Computed values

At the RPBE//r2SCAN+rVV10 level, a neutral P atom on As's site in α phase of the clean GaAs(001)-c(4×4) surface (1.28 nm² cell) (remark: r2SCAN+rVV10 missed its lab check) shows a segregation energy from the eighth atomic layer to the sixth atomic layer (negative if favourable) of 0.00 eV.